Crystal, Space group, System, Theory, Remark, Result
reaction of water with GeH(GeH3)2-H (a cluster model for germanium) that breaks the Ge-H bond in aqueous solution, -, "no further explicit waters, etchant at 1 mol/L, direct path with no adduct", LC-ωPBE-D3(BJ)/SMD//B3LYP-D4, this method missed its lab check, "Gibbs energy of the reactant complex relative to the separated reactants (25 °C) 11.4 kJ/mol; Gibbs energy of the transition state relative to the separated reactants (Ge-O forms, Ge-H breaks and H transfer, 25 °C) 222.2 kJ/mol; Gibbs energy of the product complex relative to the separated reactants (25 °C) 23.0 kJ/mol"
tetragonal HfSiO4, I41/amd, Al replacing Si, DFT (r2SCAN), -, unpaired electrons (charge 0) 1; unpaired electrons (charge -1) 0.0
electron-induced dipolar dissociation of gaseous SeO2Cl into Cl⁻ and SeO2⁺, -, -, CCSD(T)//ωB97X-D3(BJ), not checked against measurements, thermochemical threshold energy at 0 K 8.66 eV
a-Si3N4 with 4.3 NH2 sites and 4.3 NH sites per nm² of surface, -, "O atom (in CH3O3S; bonded to S; one of 2 alike) of reacted MeSO3H (split into CH3O3S (on Si) and H (on N)), coverage 0.86 per nm²", r2SCAN on r2SCAN+rVV10 geometries, "one small patch, and a learned potential made the glass; the surface is metastable, as it has a lower form; other products may be lower", "Bader charge of O (ground state) -1.33 e; Bader charge of O (with the core hole, counting its charge) -0.73 e; adsorbate's gain of Bader electrons with the core hole (which overstates the charge transfer) 0.09"
gas-phase silylation reaction CuCl + Si2Cl6 → Cu(SiCl3) + SiCl4, -, -, CCSD(T)//ωB97X-D3(BJ), not checked against measurements, reaction enthalpy at 298 K -38.0 kJ/mol
α-quartz SiO2(0001) slab at a geminal hydroxyl coverage of 9.7 OH/nm², -, "etch step (*O)SiF3 + MeOH(g) → *OH + SiF3(OCH3)(g) (MeOH breaking the last Si-O back bond; once the site has reacted with 1 HF), 1.44 nm² cell", RPBE//r2SCAN+rVV10, r2SCAN+rVV10 missed its lab check on barriers, "activation barrier (from the adsorbed state) 1.19 eV; transition-state energy (relative to the separated reactants) 1.57 eV; reverse barrier (from the adsorbed products) 1.40 eV; overall barrier (largest rise from any state to a later one, desorption included) 1.57 eV"
4H-SiC, P63mc, "Nb on C's site, on the 2a site with 4 Si neighbours at a mean 1.89 Å, with the pure elements as reservoirs", hybrid DFT (HSE06), a hybrid suits this metal reservoir poorly; not checked against measurements, formation energy with Fermi level in mid gap 7.90 eV; most stable charge with Fermi level in mid gap 1 e; formation energy with Fermi level at valence band top (charge +3) 4.75 eV; formation energy with Fermi level at valence band top (charge +2) 5.01 eV; formation energy with Fermi level at valence band top (charge +1) 6.33 eV; formation energy with Fermi level at valence band top (charge 0) 8.82 eV
"process e⁻ + Al(CF3)2 → Al(CF3)⁻ + CF3 (DEA, gas phase)", -, -, ωB97M-V//ωB97X-D3(BJ), not checked against measurements, thermochemical threshold energy at 0 K 1.02 eV